Calculated properties

BaSeO3 [P21/m], (11-1) surface, ending in O over SeO by r2SCAN => outward displacement of the outermost O atoms relative to the slab centre -0.08 Å
Dy2Pd2In [P4/mbm], (100) surface, ending in half a plane of In over Pd by r2SCAN => outward displacement of the outermost In atoms relative to the slab centre -0.27 Å
orthorhombic Mg$_6$Ge$_2$Si [No. 71], (001) surface plane, top layer Mg$_2$Ge, then Mg$_2$Si by r2SCAN => outward displacement of the outermost Mg atoms relative to the slab centre -0.10 Å, outward displacement of the outermost Ge atoms relative to the slab centre 0.04 Å
rock-salt LaSb, (111) surface plane, top layer half a plane of La, then Sb by r²SCAN+rVV10 => outward displacement of the outermost La atoms relative to the slab centre -0.41 Å
monoclinic K$_4$Fe$_2$O$_5$ [No. 14], (011) surface plane, top layer O, then K by r²SCAN+U => outward displacement of the outermost O atoms relative to the slab centre -0.18 Å
cubic YBiF$_6$ [No. 225], (100) surface plane, top layer F, then YBiF$_4$ by r2SCAN => outward displacement of the outermost F atoms relative to the slab centre -0.21 Å
RbGdS2 [R-3m], (10-14) surface, ending in S over RbGd by r²SCAN+rVV10 => outward displacement of the outermost S atoms relative to the slab centre -0.03 Å
WCoP [Pnma], (210) surface, ending in P over W by r2SCAN => outward displacement of the outermost P atoms relative to the slab centre 0.03 Å
tetragonal Zr$_2$Ni$_2$In [No. 127], (110) surface plane, top layer half a plane of In, then Zr by r2SCAN => outward displacement of the outermost In atoms relative to the slab centre -0.05 Å
AgPS [Pnma], (100) surface, ending in S over Ag by r2SCAN => outward displacement of the outermost S atoms relative to the slab centre 0.09 Å
Rb4Fe2S5 [P-1], (110) surface, ending in Rb over 2 Rb by r²SCAN+rVV10 => outward displacement of the outermost Rb atoms relative to the slab centre -0.05 Å
tetragonal BaPd$_2$Sb$_2$ [No. 139], (101) surface plane, top layer Sb, then Pd by r²SCAN+rVV10 => outward displacement of the outermost Sb atoms relative to the slab centre 0.06 Å